Computed values

Y3Sc3In2N8 in Pm, Hg substituting for In (site 1 of 2), 1 in 4 / MACE-MPA-0 (machine-learned potential) / ΔE_sub: 2.05 eV
Si₇C₂Ge₅ in C2 / r2SCANh / theoretical largest E_g near the Fermi energy: 1.134 eV / theoretical ε(lowest unoccupied) − ε(highest occupied): 1.134 eV
WMoCuYO₈ in P1 / PET-OMat-S (machine-learned potential) / arithmetic mean of the Voigt and Reuss shear moduli: 46.22 GPa / Young's modulus (Voigt–Reuss–Hill average): 117.4 GPa / maximum zone-centre phonon frequency ω_max of the modelled cell: 847.1 cm⁻¹ / mixing enthalpy with respect to P1̄ YCuW₂O₈ and P1̄ YCuMo₂O₈: -1.742 meV/atom / Poisson's ratio (Voigt–Reuss–Hill average): 0.270 / polycrystalline P-wave velocity: 5.018 km s⁻¹
AuAgCuIn in P3m1 / PBEsol / V/N: 16.9 Å³/atom
AuPt₃ in Pmmm, neutral V_Pt defect (next to 4 Au and 8 Pt), 32-atom cell, Pt-rich / MS-B86bl (remark: doubtful: it includes the strain energy of another functional's geometry) / E_form: 0.96 eV
NiGeP₃ in Cc / HSE06 / D(E) averaged from about 0.2 eV below to about 0.2 eV above E_F: 0.260 states/eV per atom
InGa3N2As2 in Cmm2, neutral Ga vacancy (site 1 of 2), 32-atom cell, from the pure elements / r2SCAN / E_form: 1.63 eV
CuMo₅Nb₆ in Immm / PET-OMat-S (machine-learned potential) / frequency of the lowest Γ-point optical mode (negative values denote imaginary frequencies): 116.6 cm⁻¹